Simulation summary

HSE06 ΔSCF on r²SCAN geometries run on low-density a-InGaZnO4 model with ρ = 5.53 g·cm⁻³, In atom (neighbours O at 2.07, 2.14, 2.32 and 2.52 Å; H at 1.69 Å; nearest metal Zn at 3.17 Å; 1.69 Å from the defect) at an O vacancy holding two H (charge 0; as two H on metals; the missing O was bonded to 2 In and 2 Zn; nearest metals In at 2.0 Å, Zn at 2.2 Å, In at 2.3 Å, Zn at 2.5 Å and Zn at 3.5 Å) (remark: not checked against measurements; a learned potential made the glass) finished: indium 3d core-level binding energy minus its mean value in the film without defects = -0.05 eV
PBEsol ΔSCF on r²SCAN geometries run on bixbyite indium oxide [Ia-3, cubic], substitutional Cl impurity at the O site, charge +1, atom: In with 5 O at 2.07 to 2.20 Å and 1 Cl at 2.49 Å, 2.5 Å from the defect (remark: such values missed their lab check, which had only other elements) finished: In 3d BE shift referenced to the same crystallographic site in the pristine host = 0.67 eV, In 3d core-level binding energy shift relative to the average over In sites in the perfect crystal = 0.64 eV